{"formula": "Pb2Cd3SeTe4", "sg": "Immm", "xc": "GGA-PBEsol", "average DOS within approximately ±0.2 eV of the Fermi level [states/eV per atom]": 0.242}
{"formula": "HfTa₂VC₃", "sg": "R3m", "case": "-1% biaxial strain in the (0001) plane", "xc": "BEEF-vdW", "volume per atom [A^3/atom]": 12.1}
{"formula": "FePt₃", "sg": "I4/mmm", "case": "+1.5% biaxial strain in the (001) plane", "xc": "HSE", "theoretical energy gap [eV]": 0.00}
{"formula": "SnPd₂Te₃Se₃", "sg": "P3m1", "xc": "MACE-MPA-0 (machine-learned potential)", "E_f [eV per atom]": -0.29}
{"formula": "BaLa2O4", "sg": "Cmcm", "xc": "HSE", "theoretical energy gap [eV]": 3.86}
{"formula": "ordered PuSe₀.₂₅S₀.₇₅", "sg": "Pm-3m", "case": "+0.8% biaxial strain in the (001) plane", "xc": "GGA-PBEsol", "average DOS within approximately ±0.2 eV of the Fermi level [states/eV per atom]": 3.244, "near-EF spin polarization [%]": 89.72, "highest spin moment of any atom [μB]": 4.913, "mean biaxial stress (tension positive) [GPa]": 1.766}
{"formula": "Ca₂VO₄", "sg": "I4/mmm", "xc": "MACE-MPA-0 (machine-learned potential)", "volume per atom [A^3/atom]": 12.4}
{"formula": "Al₇PSb₆", "sg": "I-4m2", "case": "+1.5% uniaxial strain along [100]", "xc": "N12", "strain energy per atom [meV atom⁻¹]": 1.631, "uniaxial tensile stress (negative in compression) [GPa]": 1.292}
{"formula": "HfTiVTe6", "sg": "P3m1", "xc": "PBEsol+SOC", "average DOS within approximately ±0.2 eV of the Fermi level [states/eV per atom]": 0.586, "highest spin moment of any atom [μB]": 1.423, "maximum on-site orbital magnetic moment (absolute value) [μB]": 0.032}
{"formula": "Hf5W4", "sg": "P-3m1", "xc": "PET-OMat-S (machine-learned potential)", "lowest zone-center optical phonon frequency (negative if imaginary) [cm⁻¹]": 54.42}
{"formula": "zinc silicon phosphide (ZnSiP₂)", "sg": "Pna2₁", "case": "-0.75% uniaxial strain along [100]", "xc": "HSE", "theoretical Eg^dir [eV]": 2.171, "optical transition energy (median) [eV]": 5.533, "strain energy per atom [meV atom⁻¹]": 0.546, "uniaxial tensile stress (negative in compression) [GPa]": -1.136, "expt.": "unstrained ZnSiP2 (chalcopyrite, I-42d): smallest direct gap = 2.96 eV (298 K, at Gamma)"}
{"formula": "Sc5PBi4", "sg": "Immm", "xc": "GGA-PBEsol", "E_f [eV per atom]": -0.84}